tetragonal Ruddlesden-Popper Sr₃Hf₂O₇, -2.4% uniaxial strain along [110] / GGA-PBE / electron effective mass 0.51 mₑ
tetragonal Sr₂ScNbO₆ (#123) / GGA-PBEsol / electron effective mass 0.42 mₑ
SrAl2ZrO6 (P4/mmm) / GGA-PBE / electron effective mass 0.61 mₑ
AgCuO (Cmcm), -1.5% biaxial strain in the (100) plane / PBE+D3(BJ) / electron effective mass 3.26 mₑ
Cd3Ga2SnO8 (Cm) / DFT-LDA / electron effective mass 0.16 mₑ
monoclinic LaYTa₂O₈ (#3), +4.5% shear strain between [010] and [100] / GGA-PBE (remark: doubtful) / electron effective mass 1.83 mₑ
YIn2N3 (P-3m1) / r2SCAN+rVV10 / electron effective mass 0.15 mₑ
orthorhombic B₂Al₂P₃As (#38) / revPBE+D3(BJ) (remark: doubtful) / electron effective mass 0.50 mₑ
GeSb₂S₂Te₂, two-dimensional crystal, +1.6% biaxial strain in its plane / DFT-LDA / electron effective mass 0.12 mₑ
AlAs, -0.75% uniaxial strain along [111] / GGA-PBEsol (remark: doubtful: the result may have an error that comes from the set-up or the analysis) / electron effective mass 0.31 mₑ; vs experimental value: unstrained AlAs (F-43m): electron mass = 0.71 m_e (density-of-states, X minimum)
La2ScInO6 (P21/c), +2.4% biaxial strain in the (001) plane, other dimensions held / vdW-DF-C09 / electron effective mass 0.57 mₑ
tetragonal AgInS₂ (#140) / r²SCAN / electron effective mass 0.14 mₑ